Relaxed structures from a DFT study of cleavage through a sheet of Pd on Ru sites in the (0001) plane of Ru (P63/mmc); 3.95 Pd per nm² or 1 per 4 primitive cells of the plane, neutral cell, cut between atomic planes 2.13 Å apart

They can include metastable forms, forms that only their symmetry keeps from distorting, and reference structures, such as a clean host or a free molecule. Many lattices were held, and may come from another functional. Learned potentials proposed many of the starting structures, and made any amorphous part.

A slab (1 Pd and 31 Ru atoms), relaxed in r2SCAN with the first 8 atoms held:
32
Lattice="5.4084 0 0 2.7042 4.6838 0 0 0 27.4" pbc="T T F"
Ru 1.353 0.78 12.641
Ru 4.057 0.78 12.641
Ru 2.705 3.122 12.641
Ru 5.409 3.122 12.641
Ru 2.705 1.561 14.771
Ru 5.409 1.561 14.771
Ru 4.057 3.903 14.771
Ru 6.762 3.903 14.771
Ru 2.702 1.563 6.34
Ru 5.413 1.563 6.34
Ru 4.057 3.903 6.342
Ru 6.762 3.899 6.34
Ru 1.353 0.779 8.382
Ru 4.057 0.78 8.389
Ru 2.706 3.123 8.382
Ru 5.408 3.123 8.382
Ru 2.706 1.561 10.516
Ru 5.409 1.561 10.516
Ru 4.057 3.903 10.524
Ru 6.762 3.904 10.516
Ru 1.353 0.779 16.889
Ru 4.057 0.78 16.894
Ru 2.707 3.123 16.889
Ru 5.408 3.123 16.889
Ru 2.718 1.554 19.004
Ru 5.397 1.554 19.004
Ru 4.057 3.903 19.028
Ru 6.762 3.917 19.004
Ru 1.353 0.775 21.057
Ru 2.71 3.125 21.057
Ru 5.405 3.125 21.057
Pd 4.057 0.78 21.244

A periodic cell of the crystal with a sheet of the guest (PdRu31), relaxed in r2SCAN:
{"group": "P-6m2", "cell": {"a": 5.408, "c": 17.021}, "sites": [["Pd", "1c", "1/3", "2/3", 0], ["Ru", "1d", "1/3", "2/3", 0.5], ["Ru", "2g", 0, 0, 0.1246], ["Ru", "2g", 0, 0, 0.3748], ["Ru", "2h", "1/3", "2/3", 0.2508], ["Ru", "3j", 0.3355, 0.1678, 0], ["Ru", "3k", 0.3335, 0.1667, 0.5], ["Ru", "6n", 0.3332, 0.1666, 0.2504], ["Ru", "6n", 0.5003, 0.0005, 0.3754], ["Ru", "6n", 0.5007, 0.0014, 0.1276]]}
